Calculated properties

pristine TiN(100), reaction MoCl5 → MoCl4* + Cl* at a full inhibitor layer of 1-hexyne (bound by BuCCH → C6H9* + ½ H2; 5.6 per nm²), less one molecule per cell,, 1.78 nm² surface unit cell | rev-vdW-DF2//r2SCAN+rVV10 (remark: not checked against measurements; other bonds change too; the inhibitors move aside, over an unknown barrier) | reaction energy from the separated reactants to the adsorbed products -3.49 eV
CaAg (space group Cmcm) | RPBE (remark: not checked against measurements) | squared Drude plasma frequency (ħω_p)² along a 17.0 eV² | square of the intraband plasma energy along the b axis 20.2 eV² | (ħω_p,c)² 32.0 eV²
wurtzite gallium(III) nitride, Al diffusing interstitially, path: the lowest for long-range travel within one plane, charge +1 | r2SCAN (remark: a rival form or path lies close; not checked against measurements) | lowest principal component of the activation elastic dipole tensor, transition state minus the orientation average of the ground state (positive if the crystal expands) -7.4 eV | second-largest eigenvalue of the migration dipole tensor P_sad − ⟨Pgs⟩, ground state averaged over its orientations, positive sign for dilation 0.3 eV | largest principal value of the saddle-point elastic dipole tensor relative to the orientationally averaged ground-state dipole tensor (positive for lattice expansion) 9.0 eV
pristine Co(0001), bis(cyclopentadienyl)cobalt adsorbed on a full inhibitor layer of acetylacetone (enol) (bound by Hacac → C5H7O2* + ½ H2; 2.7 per nm²), 1.47 nm² surface unit cell | optB88-vdW//r2SCAN+rVV10 (remark: not checked against measurements) | non-dissociative adsorption energy (negative if bound) -0.77 eV
adlayer of Cp on Ni/Si-terminated NiSi(010) (axes b < a < c), 1.16 nm² surface supercell | RPBE//rev-vdW-DF2 (remark: not checked against measurements) | ΔEf per adsorbate at 0.9 nm^-2 vs. CH4(g) and H2(g), mean 5.84 eV | ΔEf per adsorbate at 1.7 nm^-2 vs. CH4(g) and H2(g), mean 6.06 eV | ΔEf per adsorbate at 2.6 nm^-2 vs. CH4(g) and H2(g), mean 6.28 eV | ΔEf per adsorbate at 3.5 nm^-2 vs. CH4(g) and H2(g), mean 6.67 eV
tetragonal (P42/nmc) HfO2 with P on 12.5% of the cation sites and compensating vacancies on 3.12% of the cation sites, stress-free, one quasi-random Hf27P4O64 cell | r2SCAN+rVV10 (remark: the tetragonal cell is distorted, and is tetragonal only on average) | effective coordination number around P 4.0 | mean P bond length 1.556 angstrom | effective coordination number around Hf 6.1 | mean Hf bond length 2.107 angstrom | effective coordination number around O 2.6 | mean O bond length 1.963 angstrom
a-SiO2 (4.1 OH/nm²), reaction Ru(tmm)(CO)3 → Ru(tmm)(CO)2* + CO (Ru(tmm)(CO)3 = tricarbonyl(trimethylenemethane)ruthenium) at a full inhibitor layer of tris(dimethylamino)(methyl)silane (bound by SiMe(NMe2)3 + H* → SiC5H15N2* + C2H7N; 1.4 per nm²), 1.45 nm² periodic slab, gas held at 10 Pa | transition-state theory on rev-vdW-DF2//r2SCAN+rVV10 (remark: not checked against measurements; one patch of a glass that a learned potential made; the slab has a lower form; with estimated vibrations) | log10 of the net turnover frequency in s⁻¹ at 150 °C, neglecting competing reactions -19.0 | log10 of the net turnover frequency in s⁻¹ at 250 °C, neglecting competing reactions -15.7 | log10 of the net turnover frequency in s⁻¹ at 350 °C, neglecting competing reactions -13.5
Y2Ni12P7 (space group P-6), cell and coordinates from the r²SCAN meta-GGA | r2SCAN with spin–orbit coupling + Boltzmann transport with a constant mean free path (remark: the same calculation in r2SCAN missed its lab check; so anisotropic that a polycrystal's value can lie far from the mean) | low-field ordinary Hall constant at 295 K for a field applied along the a direction (positive if hole-like) 2.15 ×10⁻¹⁰ m³/C | weak-field ordinary Hall constant at 295 K for a c-axis field (positive if hole-like) 10.0 ×10⁻¹⁰ m³/C | direction-averaged ordinary low-field Hall coefficient RH at 295 K (negative for electrons) 4.78 ×10⁻¹⁰ m³/C
beta-silicon nitride (space group P6_3/m), C on the Si site (C_Si), charge -1, spin 1/2, about C1 symmetry, nucleus: Si with 4 N at 1.72 to 1.79 Å, 3.0 Å from the atom with the most spin | HSE06 (remark: this charge is never the stable one; the isotropic part lacks core polarization) | Fermi-contact hyperfine coupling a for silicon-29 -65.4 MHz | A_dip(²⁹Si) (A∥ = A_iso + 2A_dip) -3.93 MHz
gas-phase dissociative ionization e⁻ + MgH(OEt) → MgH⁺ + OEt + 2 e⁻ | ωB97M-V//ωB97X-D3(BJ) (remark: not checked against measurements; a structure keeps a stray imaginary mode) | 0 K thermochemical threshold energy 10.99 eV
pristine W(110), reaction HfCl4 → HfCl3* + Cl* at a full inhibitor layer of p-toluidine (bound by toluidine → C7H8N* + ½ H2; 2.0 per nm²), 1.48 nm² surface unit cell | r2SCAN+rVV10 (remark: an unconfirmed saddle) | Bader charge of the reacting W atom at the transition state 0.18 e | Bader charge of the reacting Hf atom at the transition state 2.32 e | Bader charge of the reacting Cl atom at the transition state -0.69 e
Si(100)-(2×1), with one H on each dimer atom, reaction Si-H* + SiMe3(NHSiMe3) → Si-SiMe3* + SiMe3(NH2) (ligand exchange on a hydrogen-ended surface), 1.18 nm² cell | HSE06-D3(BJ)//r2SCAN+rVV10 with a ωB97M-V cluster correction (remark: not checked against measurements) | reactant Ead (negative for exothermic adsorption) -0.59 eV | reaction energy with reactants and products at infinite separation 0.28 eV | relative energy of the adsorbed product state before desorption (separated reactants = 0) -0.18 eV | energy of desorption of the volatile reaction product 0.45 eV
Mo (space group Im-3m), solute Sn on the (110) surface, unreconstructed, with the step along [1-11], on the vicinal (5 4 -1) surface with terraces 11.5 Å wide, one Sn per 8.1 Å of step, relative to Sn in place of a top-layer Mo atom in the terrace's middle | r2SCAN+rVV10 on rescaled PBEsol geometries (remark: not checked against measurements) | relative energy of the solute on a step-edge Mo lattice site -0.25 eV | site energy of the solute embedded in the lower terrace in place of a top-layer molybdenum atom at the step foot 1.37 eV | site energy E_site as an adatom attached to the step edge (bulk reference for the extra host Mo atom) -0.03 eV | site energy of the solute adsorbed on the terrace, with a bulk reservoir for the extra molybdenum atom 0.82 eV
reaction Ru(EtCp)(dmpd)* + H* → Ru(EtCp)* + Hdmpd* on Ru(10-15), Hdmpd: 2,4-dimethyl-1,3-pentadiene, dmpd: 2,4-dimethylpentadienyl | harmonic transition-state theory on optB88-vdW//rev-vdW-DF2 (remark: the same calculation in rev-vdW-DF2 missed its lab check on barriers; the barrier may be far too high, as the path may not begin at the reactant's lowest pose; only an estimate, as no saddle converged) | log10(kf/s⁻¹) at 200 °C, per site at unit coverages -5.4 | log10(kf/s⁻¹) at 300 °C, per site at unit coverages -2.2 | log10(kf/s⁻¹) at 400 °C, per site at unit coverages 0.1 | log₁₀(k_−1/s⁻¹), reverse step, per site with θ = 1 for each reacting adsorbate, T = 300 °C -16.0
pristine amorphous Al2O3, MoOCl4 adsorbed, 1.11 nm² periodic slab, gas held at 10 Pa | transition-state theory on rev-vdW-DF2//r2SCAN+rVV10 (remark: this method missed its lab check on desorption; one patch of a glass that a learned potential made; the adsorbed molecule has a nearly broken bond) | lg θeq for molecular adsorption at 250 °C, with no reactions considered 0.0
otherwise H-covered Si(001)-2×1, reaction BCl3(g) → BCl2* + Cl* (dissociative adsorption; BCl2 goes to the Ge atom and Cl to the Si atom) at neighbouring atoms of two dimers in one row (bare Si and bare Ge), 2.36 nm² cell | rev-vdW-DF2//r2SCAN+rVV10 (remark: not checked against measurements) | product energy referenced to the separated reactants -2.22 eV
TiN(111) with a full O layer on the sites of the next N layer and one third of the O terminated by H, versus amorphous HfO2 (6.7 OH/nm²), initial uptake of tetrakis(dimethylamido)hafnium after the inhibitor butanethiol (100 Pa; a full layer wherever it stays), P_prec = 10 Pa | transition-state theory on optB88-vdW//r2SCAN+rVV10 (no better than guessing on published processes) (remark: r2SCAN+rVV10 missed its lab check on sticking probabilities; first steps on ideal surfaces, not a film's selectivity; one patch of a glass that a learned potential made; the limits are for a further step that takes 1 s or no time; this approach missed its lab check on selectivity; uptake on HfO2 may be too low; uptake on oxidised TiN is rough) | lower limit of log10(uptake rate on oxidized TiN / uptake rate on HfO2) at 150 °C 0.0 | lower limit of log10(uptake rate on oxidized TiN / uptake rate on HfO2) at 250 °C 0.0 | lower limit of log10(uptake rate on oxidized TiN / uptake rate on HfO2) at 350 °C 0.0 | upper limit of the common logarithm of the ratio of the uptake rate on oxidized TiN to that on HfO2 at 150 °C 3.3 | upper limit of the common logarithm of the ratio of the uptake rate on oxidized TiN to that on HfO2 at 250 °C 4.9 | upper limit of the common logarithm of the ratio of the uptake rate on oxidized TiN to that on HfO2 at 350 °C 5.9
the reaction SiBr2CH3* → SiBrCH3* + Br* on Si-terminated Mo3Si(110) | r2SCAN+rVV10//rev-vdW-DF2 (remark: the same calculation in rev-vdW-DF2 missed its lab check) | activation energy from the adsorbed reactant 0.24 eV
amorphous phase of In-Ga-Zn-O with 3:1:1 cation stoichiometry, O atom (neighbours Zn at 2.10 Å (which has 4 O), In at 2.11 Å (6 O), In at 2.11 Å (5 O); 2.42 Å from the defect) at interstitial H (charge 0; as H on metal; nearest metals Zn at 1.7 Å, Zn at 2.0 Å, In at 2.9 Å, In at 3.0 Å and In at 3.2 Å) | HSE06 on r2SCAN geometries (remark: a learned potential made the glass; the structure isn't a minimum in HSE06; this form is never the stable one in HSE06) | ¹⁷O isotropic hyperfine coupling constant -30.4 MHz | ¹⁷O hyperfine tensor eigenvalue closest to zero -5.3 MHz | principal ¹⁷O HFCC (middle in magnitude) -5.5 MHz | largest-magnitude principal component of the oxygen-17 hyperfine interaction -80.4 MHz
a-TiO2 (4.1 OH/nm²), reaction C2H5O* → C2H4 + O* + H* at a full inhibitor layer of ethanol (bound by EtOH + OH* → C2H5O* + H2O; 4.1 per nm²), 1.46 nm² surface unit cell | optB88-vdW//r2SCAN+rVV10 (remark: r2SCAN+rVV10 missed its lab check on layers' densities and losses; one patch of a glass that a learned potential made) | activation barrier 1.65 eV | reaction energy before product desorption 0.28 eV | reaction energy ΔE, products fully separated 0.80 eV | ΔE_des (gaseous product) 0.52 eV
gaseous [AlH2(SH)]2 | PBE0-D3(BJ) | central-atom-to-ligand Al-H distance 1.578 angstrom | central-atom-to-ligand Al-S distance 2.372 angstrom | intrinsic atomic orbital charge on the central Al 0.58 e | Bader partial charge on the Al centre 2.26 e | distance between the two central atoms 3.149 angstrom
the Σ19 (331)[1-10] symmetric tilt grain boundary in CsCl-type IrAl | PBEsol with spin–orbit coupling + Landauer transport (remark: the same calculation in r2SCAN missed its lab check on pure metals' clean boundaries; may not be converged) | specific resistance 8.43 fΩ m² | average probability of electron reflection 72.1 % | ballistic Landauer conductance per unit area 0.08554 ×10¹⁵ S/m²
Pb (metallic lead) (space group Fm-3m), type-B ledge (close-packed, with a triangular microfacet as its riser) on the (111)-oriented surface, no reconstruction, monolayer-high, from the (332) vicinal surface with 16.1 Å wide terraces | r2SCAN+rVV10 on rescaled PBEsol geometries (remark: this method missed its lab check; not converged with the slab's thickness or the k-mesh) | step energy per repeat unit along the edge 110 meV | step formation energy β per unit length 31.4 meV/Å
O vacancy near the interface of amorphous Al2O3 on bixbyite In2O3(001), 1.9 Å into the amorphous Al2O3 from interface 2, total charge +1, reaction: H in the O vacancy → the vacancy + H on a nearby anion | HISS + transition-state theory with a kT/h prefactor (remark: one path at one site in one model; not checked against measurements) | common logarithm of the forward rate coefficient in s⁻¹, with zero-point correction, at 125 °C -18.4 | common logarithm of the forward rate coefficient in s⁻¹, with zero-point correction, at 400 °C -5.4
B-Ta2O5 (space group C2/c), K on Ta's site | r2SCAN (remark: this charge state isn't settled) | nearest-neighbour K–O distance, charge state -4 2.31 angstrom | off-center displacement of K (charge state -4) 0.11 angstrom
dissociation of adsorbed CH2N into adsorbed HCN and adsorbed H on the Si-terminated (021) surface of C49-TiSi2 (indexed with a < c < b) | optB88-vdW//rev-vdW-DF2 (remark: the same calculation in rev-vdW-DF2 missed its lab check) | activation energy from the adsorbed reactant 0.86 eV
baddeleyite-type hafnium dioxide, Sc–H complex (Sc_Hf–H_i), total magnetic moment 1 μB for q = +1 and 0 μB for q = 0 | HISS (remark: from an extrapolated curve; such values missed their lab check) | Franck–Condon shift dFC in charge state +1, from the geometry of charge state 0 1.34 eV | mean number of phonons emitted (Huang–Rhys factor) on relaxing in charge state +1 from the charge 0 geometry 43
gaseous W(CO)5(CNMe), name: pentacarbonyl(methyl isocyanide)tungsten | ωB97M-V without VV10//ωB97X-D3(BJ) (remark: not checked against measurements) | mean static electronic polarisability 25.4 Å³
bare Cu(111), reaction Ru(tmm)(CO)3 → Ru(tmm)(CO)2* + CO* (Ru(tmm)(CO)3 = tricarbonyl(trimethylenemethane)ruthenium) at a full inhibitor layer of aniline (bound by aniline → C6H6N* + ½ H2; 5.4 per nm²), less one molecule per cell,, 1.48 nm² cell, gas at 10 Pa | transition-state theory on r2SCAN+rVV10 (remark: not checked against measurements; a surface atom is drawn up, over an unknown barrier; from a constrained structure, not a true saddle; the final products' energy is unknown; with estimated vibrations) | log10 of the net turnover frequency in s⁻¹ at 150 °C, neglecting competing reactions -35.5 | log10 of the net turnover frequency in s⁻¹ at 250 °C, neglecting competing reactions -28.8 | log10 of the net turnover frequency in s⁻¹ at 350 °C, neglecting competing reactions -24.3
ZnInGaO4 (indium gallium zinc oxide) (space group R3m), Hf on the In site (Hf_In), modeled as ordered, q = +1 defects at 1E20/cm³, no phonon scattering by electrons or holes | HSE06 (partly with r2SCAN force constants) + T-matrix and Boltzmann transport (remark: the same calculation in r2SCAN missed its lab check on dopants that give free carriers; the defect's scattering is probably a little low; the real, disordered material conducts heat much less well) | κ_lat perpendicular to c at room temperature 25.2 W/m·K | lattice thermal conductivity along the c axis at room temperature 18.2 W/m·K
bcc Mo(211) under a thin melt-quenched SiO2 layer deposited with about 4 extra O atoms per nm², layer of 43 atoms per nm², mean of 2 samples, 146 Å² surface cell | r2SCAN + Boltzmann transport (remark: this method missed its lab check; a learned potential made the layer) | drift-momentum loss fraction 1 − p on electron scattering (specular = 0) 0.733 | resistivity size-effect coefficient per surface, Δρ × t, thick-film limit, average over current directions 8.41 μΩ cm nm | resistivity increase due to surface scattering times film thickness, per surface, for thick films carrying current along [1-1-1] 7.42 μΩ cm nm | resistivity increase due to surface scattering times film thickness, per surface, for thick films carrying current along [01-1] 9.39 μΩ cm nm
wurtzite AlN co-doped with Mg (16.7% of cation sites) and Si (16.7% of cation sites), relaxed lattice parameters and positions (zero stress), one Al32Mg8Si8N48 SQS, no configurational averaging | r2SCAN | static dielectric constant in the c-plane, strain-clamped 8.11 | ε33^S (static) 9.41